CrB-type nickel monoboride by r2SCAN -> cohesive energy 5.64 eV per atom
LiCu3TiS4 (No. 215) by r2SCAN -> cohesive energy 4.28 eV per atom
hexagonal close-packed ruthenium by r2SCAN+rVV10 -> cohesive energy 6.69 eV per atom [experimental value: cohesive energy 651 kJ/mol (enthalpy of atomization at 298 K)]
Tl6SI4 (No. 128) by r2SCAN+rVV10 -> cohesive energy 2.74 eV per atom
MnIrSn (F-43m), on the r2SCAN structure by RPA -> cohesive energy 4.61 eV per atom
CdI2-type titanium dichloride (No. 164) by r2SCAN -> cohesive energy 4.23 eV per atom
omeiite (OsAs2) by r2SCAN+rVV10 -> cohesive energy 5.20 eV per atom
ScSI (No. 59) by r2SCAN -> cohesive energy 4.63 eV per atom
NaCaB5O6(OH)6·5H2O (P-1) by r2SCAN -> cohesive energy 4.72 eV per atom
cubic sodium tungstate by r2SCAN+rVV10 -> cohesive energy 5.51 eV per atom
cubic Laves phase ZrMo2 by r2SCAN -> cohesive energy 5.77 eV per atom
LaCuOS (lanthanum copper oxysulfide) (No. 129) by r2SCAN -> cohesive energy 5.67 eV per atom
CdP4 (cadmium tetraphosphide) (No. 14) by r2SCAN -> cohesive energy 3.06 eV per atom
AlI3 (P21/c), on the r2SCAN+rVV10 structure by diffusion Monte Carlo -> cohesive energy 2.71 eV per atom [experimental value: cohesive energy 2.27 eV per atom (298 K)]
rock-salt calcium selenide by r2SCAN -> cohesive energy 4.64 eV per atom [experimental value: cohesive energy 191 kcal/mol (298 K)]
orthorhombic CaCl2 (Pnnm), on the r2SCAN+rVV10 structure by AFQMC -> cohesive energy 4.28 eV per atom [experimental value: cohesive energy 296 kcal/mol, or 4.28 eV per atom]
rutile manganese(II) fluoride (No. 136) by r2SCAN -> cohesive energy 4.54 eV per atom [experimental value: cohesive energy 294 kcal/mol, or 4.25 eV per atom (total bonding energy per mole of formula units)]
corundum-type Mg4Nb2O9 by r2SCAN -> cohesive energy 6.02 eV per atom
K2SiO3 (potassium metasilicate) (No. 14) by r2SCAN -> cohesive energy 5.00 eV per atom
Ti5Si3 (P63/mcm) by r2SCAN -> cohesive energy 5.48 eV per atom
AgPd(IO3)3 (P-1) by r2SCAN -> cohesive energy 2.90 eV per atom
YNiC2 (No. 38) by r2SCAN -> cohesive energy 6.44 eV per atom
tetragonal CsAuBr3 perovskite (No. 139) by r2SCAN -> cohesive energy 2.66 eV per atom
corundum-type Mg4Ta2O9 (P-3c1) by r2SCAN -> cohesive energy 6.31 eV per atom